crystal	system	method	remark	result
amorphous HfO2 with 6.7 OH per nm²	C atom (in C2H5Zn; bonded to 3 H and C) of the adsorbed product of the step O-H* + ZnEt2 → O-ZnEt* + C2H6, coverage 0.84 per nm²	HSE06 ΔSCF on r2SCAN+rVV10 geometries	its lab check passed, but had no case like this; one small patch, and a learned potential made the glass; the product may have lower forms	C 1s binding energy (referenced to the vacuum level of the adsorbate-free surface, calibrated to one measured line) 289.07 eV
clean Ir(111)	C atom (bonded to H and 2 C, and to Ir of the surface; C-C 1.45 to 1.50 Å, C-surface Ir 2.18 Å) of intact adsorbed Ir(acac)3, 0.63 nm⁻² coverage	r2SCAN ΔSCF on r2SCAN+rVV10 geometries	its lab check passed, but had no case like this	C 1s core-level binding energy relative to E<sub>F</sub> (calibrated against one experimental peak) 283.74 eV
bare β-Si3N4(0001)	C atom (in C6H14NSi; bonded to 2 H and C, and to Si of the surface; C-C 1.58 Å, C-surface Si 1.88 Å) of reacted SiH3(NiPr2) (split into C6H14NSi (on N and Si), H (on Si) and 2 × H (on N)), coverage 0.67 per nm²	PBEsol ΔSCF on r2SCAN+rVV10 geometries	its lab check passed, but had no case like this; the surface is metastable, as it has a lower form; other products may be lower	C 1s binding energy (referenced to the vacuum level of the adsorbate-free surface, calibrated to one measured line) 289.81 eV
NH-terminated TiN(111) (1 ML of NH on the sites of the next N layer)	C atom (bonded to H and 2 C) of intact adsorbed hexafluoroacetylacetone (enol), 1.08 nm⁻² coverage	PBEsol ΔSCF on r2SCAN+rVV10 geometries	its lab check passed, but had no case like this; an idealized termination; a bond of the surface opens	C 1s core-level binding energy relative to E<sub>F</sub> (calibrated against one experimental peak) 284.94 eV